Computed values

We ran M06-SX on Zn2SnSe3S in Cm and found that its Zn2SnSe4–Zn2SnS4 mixing energy (I-42m endmembers as reference) is 3.710 meV per atom.